When Ca4Rh in I41/amd, tetragonal is calculated with r2SCAN, the heat of formation is -0.2 eV atom⁻¹. When CsMgPO4 (caesium magnesium phosphate) in Pnma, orthorhombic is calculated with r2SCAN, the crystal density is 3.49 g/cc. We ran r2SCAN+U on CuMgV2O7 in P2/c and found that its volume is 12 Å³ per atom. We ran r2SCAN on TaCoGe in F-43m, cubic and found that its bulk modulus B_0 is 206 GPa. When Li2Ca3NpO6 in C2/m, monoclinic is calculated with r2SCAN shifted to the HSE06 gap, the long-wavelength limit of the optical refractive index n_∞ is 1.85, the ε_inf is 3.42, the refractive index at 589 nm is 1.88, the zero-frequency electronic birefringence Δn(0) is 0.044, the birefringence at 589 nm is 0.050 and the Abbe number (ν_d) is 40. When LiEu2Ge3 in Pnnm, orthorhombic is calculated with r2SCAN, the second-order elastic constant C11 is 101 GPa, the second-order elastic constant C12 is 22.6 GPa, the second-order elastic constant C13 is 28.4 GPa, the second-order elastic constant C22 is 96.6 GPa, the second-order elastic constant C23 is 19.0 GPa and the second-order elastic constant C33 is 93.6 GPa. We ran r2SCAN+U on BaCa2VF8 in P2/m, monoclinic and found that its effective valence band density of states (300 K) is 6.1e+20 per cm³ and its spacing between the uppermost valence band and the next one of like spin is 0.30 eV. We ran r2SCAN+rVV10 on C34H31NO2 in P1, triclinic and found that its electron band mass is 8.90 m_e. We ran r2SCAN on YNi2Ge in P63/mmc and found that its width of the hyperbolic region is 0.00 eV and its interband ε_2 averaged over 800–2500 nm is 14. When Bi2MnBr8 in C2/m is calculated with HSE06, the theoretical electronic band gap is 3.0 eV. When Nb3CoAl3Si2 in P-62m, hexagonal is calculated with r2SCAN, the number of electrons in occupied 4d states per Nb atom is 4.5, the normalized first moment of the occupied Nb 4d projected density of states about E_F is -2.45 eV, the number of electrons in occupied 3d states per Co atom is 8.1, the normalized first moment of the occupied Co 3d projected density of states about E_F is -1.81 eV, the number of electrons in occupied 3p states per Al atom is 2.2 and the normalized first moment of the occupied Al 3p projected density of states about E_F is -4.11 eV. When Rb2MgU2S6 in C2/m, monoclinic is calculated with r2SCAN+rVV10, the magnitude of the Mg quadrupole coupling constant is 2.24 MHz and the highest pure quadrupole resonance frequency of magnesium is 0.644 MHz.